Task: estimate the r²SCAN+rVV10 result for a (100) slab of Rb3GeSe3 (C2/c).
Answer: surface energy 0.36 J m⁻²

Task: estimate the HSE06 result for the lanthanum manganese titanium oxide La24MnTi7O48 (Cm) (remark: the magnetic order is undecided).
Answer: maximum local magnetic moment 3.96 μB and J_s 0.01 T

Task: estimate the band alignment in G0W0 (on r²SCAN's bands) result for the (10-10) surface of K2Ga4O7 (P-31m).
Answer: EA (G0W0, most stable surface) 1.07 eV

Q: What does r²SCAN give for interstitial copper (Cu(i)) in Sr2Pt4Si2As (I-4m2)?
A: The binding energy of a single interstitial Cu atom is -0.17 eV, the change in cell volume induced by one extra copper atom is 19.0 Å^3 and the difference in total cell magnetic moment (with minus without one interstitial Cu atom) is 0.00 μB.

Task: estimate the G₀W₀@r²SCAN result for GeSe2 (Fdd2) (against: water).
Answer: bandgap calculated with G0W0 2.92 eV
Experiment gives GeSe2 (amorphous) an optical gap of 2.25 eV.

Q: What does r²SCAN+rVV10 give for perfluoropentacene (C22F14) (P21/c)?
A: The shear modulus is 8 GPa and the E is 22 GPa.

Q: What does r²SCAN give for the (210) surface of PaTiTc2 (Fm-3m)?
A: The E_vac − E_F is 3.45 eV.

Task: estimate the r²SCAN result for a (010) slab of Cs12Hg12InSb11Se36 (Cm).
Answer: surface energy 0.20 J m⁻²

Q: What does r²SCAN+rVV10 give for Pb4Sb2Te2S5 (R-3m)?
A: The bulk modulus is 43 GPa.

Q: What does r²SCAN+rVV10 give for cyclooctasulfur oxide (Pca21)?
A: The density is 2.17 g/cm3, the energy above the lowest-energy combination of other phases is 48 meV/atom and the E_coh per atom is 3.18 eV atom⁻¹.
When S8O (Pca21) is measured, the density is 2.13 g/cm³.

Q: What does r²SCAN give for a (01-18) slab of intermetallic Fe4RhGa2 (R-3m)?
A: The E_vac − E_F is 4.18 eV.

Task: estimate the HSE06 with spin-orbit coupling where it matters, averaged at 300 K, over all directions result for Cu2CdGeTe2S2 (C2).
Answer: average hole effective mass (HSE06) 0.45 m_e

Task: estimate the HSE06 result for Sr3Fe2TeO9 (P-3m1).
Answer: calculated E_g^dir 4.12 eV

Q: What does HSE06 give for the magnesium tantalum nitride Mg2TaN3 (Cmc21)?
A: The N_v*K* (electrons, HSE06) is 1.4, the smallest principal electron effective mass (HSE06) is 0.45 m_e, the HSE06 electron effective mass along the heaviest direction is 2.71 m_e, the minimum vertical separation between the two lowest conduction bands near the CBM (HSE06) is 0.74 eV, the assured N_v*K* for electrons (HSE06) is 1.4 and the assured conduction-band density of states effective mass at the HSE06 level is 1.18 m_e.

Task: estimate the r²SCAN result for the vanadium antimonide V2Sb (P4/nmm) (remark: the magnetic order is undecided).
Answer: net magnetization 0.24 μB per atom

Q: What does r²SCAN+rVV10 give for the mercury bismuth arsenide HgBiAs (Pmn21)?
A: The particle elongation (Gibbs–Wulff construction) is 1.18, the Wulff shape flatness is 1.061, the area fraction of the dominant facet family in the Wulff shape is 26 %, the mean surface energy of the equilibrium morphology is 0.51 J m⁻², the E_form (5 nm NP) is 0.106 eV atom⁻¹ and the Wulff crystal sphericity is 0.92.